DFT results

When the (11$\bar{2}$0) surface plane of lanthanum palladium phosphide LaPdP in P6$_3$/mmc, hexagonal (8.5 Å film) is calculated with HISS, the computed band-gap energy is 0.57 eV.